Ca2ScS3 in P-3m1 was studied in WC, where its density of states within about 0.2 eV of the Fermi energy equals 0.282 states/eV per atom.

Within HISS, AgAu5Cd2 in No. 139 is found to have a density of states within about 0.2 eV of the Fermi energy of 0.220 states/eV per atom.

Within DFT (PBEsol), CoIn2SnBi in P3m1 is found to have a density of states within about 0.2 eV of the Fermi energy of 0.584 states/eV per atom.

Within DFT (PBEsol), MgRh2CuB in No. 123 (with the lattice vectors of MgRh2PtB) is found to have a density of states within about 0.2 eV of the Fermi energy of 0.195 states/eV per atom, a Drude ħω_p (rms average over x, y and z) of 2.134 eV, an in-plane Drude plasma frequency of 2.248 eV, a c-axis Drude plasma frequency of 1.885 eV, an orientation-averaged ρλ product of 52.76 10⁻¹⁶ Ω m² and a basal-plane resistivity scaling figure of merit (ρ0λ) of 51.03 10⁻¹⁶ Ω m².